Simulation summary

r2SCAN ΔSCF on r2SCAN+rVV10 geometries predicts that a surface Ti atom (bonded to 5 N, and to O of the adsorbate; 0.1 Å below the adsorbate-free surface's top heavy atom; one of 3 alike) beside intact adsorbed Si(OEt)4 on clean TiN(100) (adsorbed at an areal density of 0.86/nm²) (remark: its lab check passed, but had no case like this) has an EB(Ti 2p3/2) − EB(substrate Ti 2p3/2) of 0.16 eV, an initial-state Ti 2p3/2 chemical shift referenced to the substrate signal of 0.23 eV and a Ti 2p3/2 final-state shift vs. the substrate line of -0.07 eV.
r2SCAN ΔSCF on r2SCAN+rVV10 geometries gives a surface Ti atom (bonded to 5 O, and to N of the adsorbate; 0.6 Å below the adsorbate-free surface's top heavy atom; one of 3 alike) beside the adsorbed product of the step Ta(NMe2)5 → Ta(NMe2)4* + NMe2* on clean anatase TiO2(101) surface (adsorbed at an areal density of 0.86/nm²) (remark: its lab check passed, but had no case like this; the product may have lower forms; less sure, as electrons probably drifted into a level that the hole pulls down; less sure for a transition metal in a compound) an EB(Ti 2p3/2) − EB(substrate Ti 2p3/2) of -0.35 eV and a Ti 2p3/2 final-state shift vs. the substrate line of -0.22 eV.
r2SCAN ΔSCF on r2SCAN+rVV10 geometries predicts that a surface Ti atom (bonded to 5 Si, and to Br of the adsorbate; 0.1 Å above the adsorbate-free surface's top heavy atom) beside adsorbed atomic Br on bare C54-TiSi2(001) (coverage 0.64 per nm²) (remark: its lab check passed, but had no case like this; the thin slab distorts; the surface is metastable, as it has a lower form; includes a rearrangement of the slab; a bond of the surface opens) has an EB(Ti 2p3/2) − EB(substrate Ti 2p3/2) of 0.83 eV, an initial-state Ti 2p3/2 chemical shift referenced to the substrate signal of 1.19 eV and a Ti 2p3/2 final-state shift vs. the substrate line of -0.36 eV.